Simulation summary

Compound; Symmetry; Case; Method; Remark; Result
α-cristobalite SiO2(101) with 4.9 single silanols per nm²; -; "band of the bend of CH bonded to two C and Ru (mixed with the C-C stretch of CH bonded to two C and Ru; the highest in wavenumber of 5 such; 2 modes per cell) at the reacting site before the step O-Ru(C5H5)* + H2O → O-Ru(OH)* + CpH (earlier: RuCp2 binds at O-H and loses Cp as CpH), 1.6 nm² cell"; PBEsol; such values missed their lab check in r2SCAN+rVV10; intensity-weighted average harmonic wavenumber 1378 cm-1
amorphous InGaZnO₄ surface with 6.9 OH groups per nm²; -; "band of the rock of CH3 bonded to N (mixed with the umbrella of CH3 bonded to Si; the highest in wavenumber of 4 such; one mode per cell) at the reacting site before the step O-H* + O-SiMe2(NMe2)* → (O)2SiMe2* + HNMe2 (earlier: SiMe2(NMe2)2 binds at O-H and loses NMe2 as HNMe2), slab model with a cell area of 1.2 nm²"; PBEsol; "such values missed their lab check in r2SCAN+rVV10; one small patch, and a learned potential made the glass"; harmonic frequency ω 1218 cm-1
β-Si3N4(10-10) with 4.5 NH2 and 4.5 NH per nm²; -; band of the antisymmetric deformation of CH3 bonded to Si (6 modes per cell) at the reacting site after the step N-H* + SiMe3(NMe2) → N-SiMe3* + HNMe2, 1.3 nm² cell; HSE06-D3(BJ); "such values missed their lab check in r2SCAN+rVV10; the product may have lower forms"; intensity-weighted average harmonic wavenumber 1460 cm-1
rutile TiO2; P42/mnm; vacancy of Ti next to interstitial H, charge -3, Cs symmetry, local vibrational mode: the highest of 2, mainly a stretch of O-H; PBEsol at r²SCAN's lattice; the perfect host has unstable modes in r2SCAN; harmonic frequency ω 3456 cm-1
W(110) (clean); -; "band of the rock of CH3 bonded to Si (mixed with the rock of CH3 bonded to Si and W; the higher in wavenumber of 2 such; one mode per cell) at the reacting site after the step SiMe3(NMe2) → SiMe3* + NMe2*, slab model with a cell area of 1.1 nm²"; r²SCAN+rVV10; "such values missed their lab check in r2SCAN+rVV10; the product may have lower forms"; "harmonic frequency ω 817 cm-1; harmonic wavenumber with deuterium substituted for hydrogen 657 cm-1"
otherwise H-terminated Si(110); -; band of the Si-H stretch of SiH bonded to three Si (2 modes per cell) beside the reacting site before the step Ge2H6(g) → GeH3* + GeH3* (at two bonded surface atoms (bare Ge and bare Ge)), slab model with a cell area of 1.3 nm²; PBEsol; -; intensity-weighted average harmonic wavenumber 2078 cm-1
bare Ru(0001); -; "band of the skeletal bend at CH bonded to two C and Ru (mixed with the antisymmetric Ru-C stretch of CH bonded to two C and Ru; the 3rd highest in wavenumber of 4 such; 2 modes per cell) at the reacting site after the step RuCp2 → C10H9Ru* + H* (RuCp2 dissociates at a C-H bond of a ring), 1.0 nm² cell"; PBEsol; "such values missed their lab check in r2SCAN+rVV10; the product may have lower forms"; intensity-weighted average harmonic wavenumber 593 cm-1
hydroxylated m-HfO₂(001) (7.6 μ-OH per nm²); -; "band of the O-H stretch of OH bonded to three Hf (one mode per cell) at the reacting site before the step O-H* + O-HfCl3* → (O)2HfCl2* + HCl (earlier: HfCl4 binds at O-H and loses Cl as HCl; one surface proton had also moved), slab model with a cell area of 1.1 nm²"; r²SCAN+rVV10; such values missed their lab check in r2SCAN+rVV10; "harmonic frequency ω 3714 cm-1; Morse-estimated fundamental ν01 3522 cm-1; harmonic wavenumber with deuterium substituted for hydrogen 2703 cm-1"
TiN(111), with a full layer of NH in the places of the next N; -; band of the bend of NH bonded to three Ti (9 modes per cell) at the reacting site after the step N-H* + MoO2Cl2 → N-MoO2Cl* + HCl, 0.9 nm² cell; r²SCAN+rVV10; "such values missed their lab check in r2SCAN+rVV10; an idealized termination; the product may have lower forms"; "intensity-weighted average harmonic wavenumber 681 cm-1; harmonic wavenumber with deuterium substituted for hydrogen 521 cm-1"
bare Mo(110); -; "band of the C-N stretch of NH bonded to C and two Mo (mixed with the bend of CH bonded to two C and two Mo; one mode per cell) at the reacting site after the step aniline → NHPh* + H* (aniline dissociates at a bond to H), 1.1 nm² cell"; r²SCAN+rVV10; "such values missed their lab check in r2SCAN+rVV10; the product may have lower forms"; harmonic frequency ω 1203 cm-1
hydroxylated α-Al2O3(0001), with 15.3 bridging OH per nm²; -; band of the antisymmetric deformation of CH3 bonded to Si (4 modes per cell) at the reacting site after the step O-H* + O-SiMe2(NMe2)* → (O)2SiMe2* + HNMe2 (earlier: SiMe2(NMe2)2 binds at O-H and loses NMe2 as HNMe2), 1.4 nm² cell; PBEsol; "such values missed their lab check in r2SCAN+rVV10; the product may have lower forms"; intensity-weighted average harmonic wavenumber 1372 cm-1